| compound | space group | case | functional | remark | result |
|---|---|---|---|---|---|
| α-Al2O3 | R-3c | C on O's site next to Ga on Al's site, charge +3, spin 1/2, about C1 symmetry, nucleus: O with 4 Al at 1.85 to 2.01 Å, 2.49 Å from the atom with the most spin | DD-PBE0 on HSE06 geometries | - | isotropic ¹⁷O hyperfine coupling a -18.7 MHz; axial ¹⁷O hyperfine coupling b (A∥ = a + 2b) -7.22 MHz; quadrupole coupling eQVzz/h of ¹⁷O 2.83 MHz; net spin on the atom (in its Voronoi cell) 0.042 electrons |
| MgO | Fm$\bar{3}$m, no. 225 | Al at the Mg position adjacent to N at the O position, charge +1, spin 1/2, about C2v symmetry, nucleus: O with 6 Mg at 2.10 to 2.14 Å, 2.93 Å from the atom with the most spin, mean of 2 alike | HSE06 | - | isotropic ¹⁷O hyperfine coupling a -11.0 MHz; axial ¹⁷O hyperfine coupling b (A∥ = a + 2b) -7.67 MHz; quadrupole coupling eQVzz/h of ¹⁷O -0.81 MHz; field-gradient asymmetry η 0.31; net spin on the atom (in its Voronoi cell) 0.043 electrons; net s spin on the atom (in its PAW sphere) 0.002 electrons |
| ZrSiO4 | I41/amd | vacancy of Zr, charge -1, spin 1/2, about C1 symmetry, nucleus: O with 1 Si at 1.61 Å and 2 Zr at 2.14 to 2.29 Å, 2.75 Å from the atom with the most spin | DD-PBE0 on HSE06 geometries | this charge is never the stable one; the state is in doubt | isotropic ¹⁷O hyperfine coupling a -1.18 MHz; axial ¹⁷O hyperfine coupling b (A∥ = a + 2b) -4.02 MHz; quadrupole coupling eQVzz/h of ¹⁷O -2.83 MHz; net spin on the atom (in its Voronoi cell) 0.020 electrons |
| HfZrO4 | Pc | La on Hf's site next to Si on Hf's site, polar orthorhombic phase, Hf and Zr in alternate (001) planes, charge 0, spin 1/2, about C1 symmetry, nucleus: O with 2 Hf at 2.07 to 2.12 Å and 1 Zr at 2.14 Å, 2.55 Å from the atom with the most spin | PBEsol on HSE06 geometries | a lower, rearranged state exists | isotropic ¹⁷O hyperfine coupling a -7.44 MHz; axial ¹⁷O hyperfine coupling b (A∥ = a + 2b) -13.4 MHz; quadrupole coupling eQVzz/h of ¹⁷O 1.06 MHz; net spin on the atom (in its Voronoi cell) 0.085 electrons |
| monoclinic ZrO2 | P21/c | Ti on Zr's site next to interstitial F, charge -2, spin 1/2, about C1 symmetry, nucleus: O with 1 Ti at 2.00 Å and 2 Zr at 2.03 to 2.04 Å, 2.0 Å from the atom with the most spin | PBEsol on HSE06 geometries | - | isotropic ¹⁷O hyperfine coupling a 5.06 MHz; axial ¹⁷O hyperfine coupling b (A∥ = a + 2b) -2.23 MHz; quadrupole coupling eQVzz/h of ¹⁷O 1.79 MHz; net spin on the atom (in its Voronoi cell) 0.019 electrons |
| α-quartz SiO2 | P3221 | Ga on Si's site next to Ge on Si's site, charge +1, spin 1, about C1 symmetry, nucleus: O with 2 Si at 1.59 to 1.64 Å, 4.09 Å from the atom with the most spin | HSE06 | - | isotropic ¹⁷O hyperfine coupling a -6.30 MHz; axial ¹⁷O hyperfine coupling b (A∥ = a + 2b) -8.45 MHz; quadrupole coupling eQVzz/h of ¹⁷O -4.54 MHz; field-gradient asymmetry η 0.47; net spin on the atom (in its Voronoi cell) 0.093 electrons; net s spin on the atom (in its PAW sphere) 0.002 electrons |
| zircon-type HfSiO$_{4}$ | - | Al at the Si position adjacent to F at the O position, charge -1, spin 1/2, about Cs symmetry, nucleus: O with 1 Si at 1.60 Å and 2 Hf at 2.18 to 2.19 Å, 2.18 Å from the atom with the most spin, mean of 2 alike | DD-PBE0 on HSE06 geometries | this charge is never the stable one | isotropic ¹⁷O hyperfine coupling a 7.35 MHz; axial ¹⁷O hyperfine coupling b (A∥ = a + 2b) -1.88 MHz; net spin on the atom (in its Voronoi cell) 0.048 electrons |
| wurtzite ZnO | P6$_{3}$mc, no. 186 | Li at the Zn position adjacent to a vacant O site, charge 0, spin 1/2, about Cs symmetry, nucleus: O with 4 Zn at 1.94 to 1.99 Å, 1.94 Å from the atom with the most spin, mean of 2 alike, the lower in isotropic coupling's size of 2 such | HSE06 | this charge is never the stable one | isotropic ¹⁷O hyperfine coupling a -16.6 MHz; axial ¹⁷O hyperfine coupling b (A∥ = a + 2b) -3.36 MHz; quadrupole coupling eQVzz/h of ¹⁷O -0.89 MHz; field-gradient asymmetry η 0.20; net spin on the atom (in its Voronoi cell) 0.022 electrons; net s spin on the atom (in its PAW sphere) 0.002 electrons |
| monoclinic HfO$_{2}$ | - | Rh at the Hf position, charge +1, spin 1, about C1 symmetry, nucleus: O with 1 Rh at 1.90 Å and 2 Hf at 2.09 to 2.17 Å, 1.9 Å from the atom with the most spin | r2SCAN on HSE06 geometries | in a test radical the isotropic part was over 25% off the all-electron value | isotropic ¹⁷O hyperfine coupling a -9.79 MHz; axial ¹⁷O hyperfine coupling b (A∥ = a + 2b) -11.8 MHz |
| cubic Y$_{2}$O$_{3}$ | - | Zn at the Y position, charge 0, spin 1/2, on the Y site with 6 O at a mean 2.28 Å, about C1 symmetry, nucleus: O with 1 Zn at 2.21 Å and 3 Y at 2.26 to 2.35 Å, 3.08 Å from the atom with the most spin, mean of 2 alike | DD-PBE0 on HSE06 geometries | a lower, rearranged state exists | isotropic ¹⁷O hyperfine coupling a -3.44 MHz; axial ¹⁷O hyperfine coupling b (A∥ = a + 2b) -4.96 MHz; quadrupole coupling eQVzz/h of ¹⁷O -2.92 MHz; net spin on the atom (in its Voronoi cell) 0.027 electrons |
| tetragonal rutile SnO$_{2}$ | - | Ir at the Sn position, charge +2, spin 1/2, about D2h symmetry, nucleus: O with 1 Ir at 1.87 Å and 2 Sn at 2.24 Å, 1.87 Å from the atom with the most spin, mean of 2 alike | DD-PBE0 on HSE06 geometries | - | isotropic ¹⁷O hyperfine coupling a 8.22 MHz; axial ¹⁷O hyperfine coupling b (A∥ = a + 2b) 18.1 MHz; quadrupole coupling eQVzz/h of ¹⁷O -3.31 MHz; net spin on the atom (in its Voronoi cell) -0.031 electrons |
| bixbyite In$_{2}$O$_{3}$ | Ia$\bar{3}$, no. 206 | Sn at the In position adjacent to an O self-interstitial, charge 0, spin 1/2, on the In site with 6 O at a mean 2.19 Å, about C1 symmetry, nucleus: O with 1 Sn at 2.04 Å, 1 In at 2.11 Å and 1 O at 2.14 Å, part of the defect and with the most spin | PBEsol on HSE06 geometries | this charge is never the stable one | isotropic ¹⁷O hyperfine coupling a -29.0 MHz; axial ¹⁷O hyperfine coupling b (A∥ = a + 2b) -80.3 MHz; quadrupole coupling eQVzz/h of ¹⁷O -8.34 MHz; net spin on the atom (in its Voronoi cell) 0.515 electrons |
| antiferrodistortive SrTiO$_{3}$ | - | Tc at the Ti position, charge 0, spin 3/2, about C1 symmetry, nucleus: O with 1 Ti at 1.96 Å, 1 Tc at 1.97 Å and 3 Sr at 2.73 to 2.78 Å, 1.97 Å from the atom with the most spin, mean of 2 alike | r2SCAN on HSE06 geometries | some of the distortion may be the host's own; in a test radical the isotropic part was over 25% off the all-electron value | isotropic ¹⁷O hyperfine coupling a -3.26 MHz; axial ¹⁷O hyperfine coupling b (A∥ = a + 2b) 2.54 MHz |
| A-La$_{2}$O$_{3}$ | - | Al at the La position adjacent to Ge at the La position, charge 0, spin 1/2, about C1 symmetry, nucleus: O with 1 Ge at 1.80 Å and 3 La at 2.55 to 2.71 Å, 1.8 Å from the atom with the most spin, mean of 2 alike | r2SCAN on HSE06 geometries | this charge is never the stable one; in a test radical the isotropic part was over 25% off the all-electron value | isotropic ¹⁷O hyperfine coupling a -45.1 MHz; axial ¹⁷O hyperfine coupling b (A∥ = a + 2b) -17.3 MHz |
| α-quartz GeO$_{2}$ | P3$_{1}$21, no. 152 | Hf at the Ge position adjacent to a vacant O site, charge +1, spin 1/2, about C1 symmetry, nucleus: O with 2 Ge at 1.74 to 1.75 Å, 3.36 Å from the atom with the most spin | DD-PBE0 on HSE06 geometries | this charge is never the stable one | isotropic ¹⁷O hyperfine coupling a -6.42 MHz; axial ¹⁷O hyperfine coupling b (A∥ = a + 2b) -0.80 MHz; quadrupole coupling eQVzz/h of ¹⁷O -7.52 MHz; net spin on the atom (in its Voronoi cell) 0.012 electrons |
| rutile TiO2 | P42/mnm | Mo on Ti's site, charge +1, spin 1/2, about Cs symmetry, nucleus: O with 1 Mo at 1.79 Å and 2 Ti at 2.15 Å, 1.79 Å from the atom with the most spin | PBEsol on HSE06 geometries | its structure isn't quite that of the measured centre | isotropic ¹⁷O hyperfine coupling a 2.65 MHz; axial ¹⁷O hyperfine coupling b (A∥ = a + 2b) 1.62 MHz; quadrupole coupling eQVzz/h of ¹⁷O 0.11 MHz; net spin on the atom (in its Voronoi cell) -0.014 electrons |
| β-Ga2O3 | C2/m | Li on Ga's site next to interstitial H, charge +1, spin 1, on the Ga site with 4 O at a mean 1.84 Å, about Cs symmetry, nucleus: O with 3 Ga at 1.85 to 2.01 Å, 2.44 Å from the atom with the most spin, mean of 2 alike | PBEsol on HSE06 geometries | - | isotropic ¹⁷O hyperfine coupling a -15.2 MHz; axial ¹⁷O hyperfine coupling b (A∥ = a + 2b) -17.9 MHz; quadrupole coupling eQVzz/h of ¹⁷O 1.76 MHz; net spin on the atom (in its Voronoi cell) 0.221 electrons |
| h-BN | P63/mmc | O on N's site next to a vacancy of B, at the measured lattice, charge -1, spin 1/2, about C2v symmetry, nucleus: O with 2 B at 1.36 to 1.37 Å, part of the defect, 2.71 Å from the atom with the most spin | HSE06 | - | isotropic ¹⁷O hyperfine coupling a 6.73 MHz; axial ¹⁷O hyperfine coupling b (A∥ = a + 2b) 0.27 MHz; quadrupole coupling eQVzz/h of ¹⁷O 5.91 MHz; field-gradient asymmetry η 0.87; net spin on the atom (in its Voronoi cell) 0.000 electrons; net s spin on the atom (in its PAW sphere) -0.001 electrons |
| InGaZnO$_{4}$ | P2/m, no. 10 | Li at the Zn position adjacent to F at an interstitial site, Ga and Zn ordered in rows, charge +1, spin 3/2, about C1 symmetry, nucleus: O with 2 Ga at 1.85 to 2.10 Å, 3.9 Å from the atom with the most spin | HSE06 | - | isotropic ¹⁷O hyperfine coupling a -16.4 MHz; axial ¹⁷O hyperfine coupling b (A∥ = a + 2b) -32.5 MHz; quadrupole coupling eQVzz/h of ¹⁷O -9.39 MHz; field-gradient asymmetry η 0.29; net spin on the atom (in its Voronoi cell) 0.614 electrons; net s spin on the atom (in its PAW sphere) 0.011 electrons |